According to r2SCAN meta-GGA, Hf2La2O5S2 in I4/mmm has an averaged LO-phonon energy E_LO of 62 meV.
At the r2SCAN+rVV10 and r2SCAN level, BaAg2GeSe4 in I222 shows an averaged LO-phonon energy E_LO of 16 meV.
At the r2SCAN+rVV10 and r2SCAN level, KH7C3O3 in C2/m shows an averaged LO-phonon energy E_LO of 59 meV.
According to r2SCAN meta-GGA, ZnSr2N2 in I4/mmm has an averaged LO-phonon energy E_LO of 46 meV.
According to r2SCAN meta-GGA, CdSiAsP in I212121 has an averaged LO-phonon energy E_LO of 34 meV.
According to r2SCAN+U, Ni3Mg2O8 in C2/m has an averaged LO-phonon energy E_LO of 66 meV.
According to r2SCAN meta-GGA, Pb3Na6P4S16 in R3m has an averaged LO-phonon energy E_LO of 24 meV.
At the r2SCAN+rVV10 and r2SCAN level, SnSr2SeS3 in Ama2 shows an averaged LO-phonon energy E_LO of 26 meV.
At the r2SCAN meta-GGA level, Li4P2S6 in P-3m1 shows an averaged LO-phonon energy E_LO of 46 meV.
According to r2SCAN meta-GGA, SrZnSe2O6 in P21/c has an averaged LO-phonon energy E_LO of 44 meV.
According to r2SCAN meta-GGA, Ti2SrO5 in Cmcm has an averaged LO-phonon energy E_LO of 81 meV.
At the r2SCAN meta-GGA level, chalcopyrite CaGeN2 shows an averaged LO-phonon energy E_LO of 64 meV.
According to r2SCAN+rVV10 and r2SCAN, Ag2BaSiSe2S2 in C2 has an averaged LO-phonon energy E_LO of 21 meV.
According to r2SCAN+rVV10 and r2SCAN, hexagonal LaBr3 has an averaged LO-phonon energy E_LO of 23 meV.
At the r2SCAN meta-GGA level, PtZnBi2O6 in P21/c shows an averaged LO-phonon energy E_LO of 46 meV.
According to r2SCAN meta-GGA, CdZn3Se4 in P-43m has an averaged LO-phonon energy E_LO of 29 meV.
At the r2SCAN meta-GGA level, CaBiO5P in P-1 shows an averaged LO-phonon energy E_LO of 57 meV.
According to r2SCAN meta-GGA, In2MgN2 in R-3m has an averaged LO-phonon energy E_LO of 64 meV.
At the r2SCAN+rVV10 and r2SCAN level, CdBa2Se3 in Pnma shows an averaged LO-phonon energy E_LO of 21 meV.
At the r2SCAN+rVV10 and r2SCAN level, ZnMgSe2 in I-42d shows an averaged LO-phonon energy E_LO of 36 meV.
According to r2SCAN+rVV10 and r2SCAN, BaAsSe2 in C2 has an averaged LO-phonon energy E_LO of 14 meV.
At the r2SCAN meta-GGA level, Ti2Ca2BaH14 in I4/mmm shows an averaged LO-phonon energy E_LO of 63 meV.
At the r2SCAN meta-GGA level, MgZn3S4 in P-43m shows an averaged LO-phonon energy E_LO of 44 meV.
At the r2SCAN+rVV10 and r2SCAN level, InScS3 in P21/m shows an averaged LO-phonon energy E_LO of 33 meV.
According to r2SCAN meta-GGA, Cu2SiSeS2 in Imm2 has an averaged LO-phonon energy E_LO of 40 meV.
According to r2SCAN+rVV10 and r2SCAN, Al5AgSe8 in P-42m has an averaged LO-phonon energy E_LO of 37 meV.
According to r2SCAN+rVV10 and r2SCAN, 2H-MoS2 in P63/mmc has an averaged LO-phonon energy E_LO of 50 meV.
At the r2SCAN meta-GGA level, Nb3AgO8 in Ibam shows an averaged LO-phonon energy E_LO of 66 meV.
At the r2SCAN meta-GGA level, Zn5Se4S in P3m1 shows an averaged LO-phonon energy E_LO of 33 meV.
At the r2SCAN meta-GGA level, Zn2GeSe4 in I-4 shows an averaged LO-phonon energy E_LO of 27 meV.
According to r2SCAN meta-GGA, In4P6N12S in Cm has an averaged LO-phonon energy E_LO of 55 meV.
At the r2SCAN+rVV10 and r2SCAN level, B1 PbTe shows an averaged LO-phonon energy E_LO of 15 meV.